Computed values

Ga3AlIn2N6 (space group P31m), +1.5% uniaxial strain along [1-100] | r2SCAN meta-GGA | effective mass of electrons 0.16 m_0
H4MnO2BrCl (space group Cm), +1.5% uniaxial strain along [010] | r2SCAN meta-GGA (remark: doubtful) | effective mass of electrons 2.38 m_0
AlB3P4 (space group P-43m) | r2SCAN meta-GGA | effective mass of electrons 0.33 m_0
Zn3STe2 (space group C222), (001) biaxial strain, ε = +2.4% | DFT (PBEsol) | effective mass of electrons 0.10 m_0
HfZr2SiO8 (space group Pmmm) | RPBE | effective mass of electrons 0.56 m_0
MoSSe (space group P-6m2), uniaxial [11-20] strain of -1% | r2SCAN+rVV10 (remark: doubtful) | effective mass of electrons 0.64 m_0
Ga4Al4P7Sb (space group Pm) | r2SCAN meta-GGA (remark: doubtful) | effective mass of electrons 0.33 m_0
ordered Sn0.5Si4.5C (space group P3), under biaxial strain of +2% in the (0001) plane, other dimensions fixed | DFT (PBE) | effective mass of electrons 0.31 m_0
ordered Sn0.2Si0.8C (space group I-4m2) | DFT-LDA | effective mass of electrons 0.29 m_0
ordered Cd0.25Zn0.75Te (space group P3m1), (0001) biaxial strain, ε = +2.4% | r2SCAN meta-GGA | effective mass of electrons 0.14 m_0
ScInO3 (space group R3c), (10-10) biaxial strain, ε = +1.5% | DFT (PBEsol) | effective mass of electrons 0.39 m_0
LiBiS2 (space group Amm2) | DFT (PBEsol) | effective mass of electrons 0.50 m_0